Computed values

formula & space group & functional & density of states within about 0.2 eV of the Fermi energy [states/eV per atom] \\
\hline
rhombohedral NbTaSc$_2$Se$_6$ & R3 & PBE & 0.510 \\